Calculated properties

crystal  space group  case  functional  result
BeSe  P4/nmm  under uniaxial strain of +1% in the [100] direction  GFN1-xTB (tight binding)  energy relative to the unstrained cell 0.609 meV/atom; uniaxial stress, positive in tension 1.026 GPa
Zr2CSi  P63/mmc  -  PBEsol  lowest optical phonon at the zone centre (negative if imaginary) 84.65 cm⁻¹